{"formula": "SiSe3", "sg": "No. 64", "xc": "r2SCAN+rVV10", "formation energy per atom [eV/atom]": -0.36}
{"formula": "YMn2AlC", "sg": "Cmcm", "xc": "GGA-PBEsol", "formation energy per atom [eV/atom]": -0.21}
{"formula": "Sn3Sc2N4", "sg": "No. 160", "xc": "r2SCAN+rVV10", "formation energy per atom [eV/atom]": -0.93}
{"formula": "LaZr3N5", "sg": "Cmcm", "xc": "r²SCAN", "formation energy per atom [eV/atom]": -1.83}
{"formula": "MoFe3O6", "sg": "No. 148", "xc": "HSE", "formation energy per atom [eV/atom]": -1.69}
{"formula": "TeO3", "sg": "No. 92", "xc": "r²SCAN", "formation energy per atom [eV/atom]": -0.57, "experimental value": "TeO3 (R-3c): formation enthalpy -348 kJ/mol, or -0.902 eV/atom (298 K)"}
{"formula": "LaGa2P3", "sg": "Amm2", "xc": "r2SCAN+rVV10", "formation energy per atom [eV/atom]": -0.89}
{"formula": "MgBaO2", "sg": "No. 15", "case": "no spin", "xc": "r²SCAN", "formation energy per atom [eV/atom]": -2.72}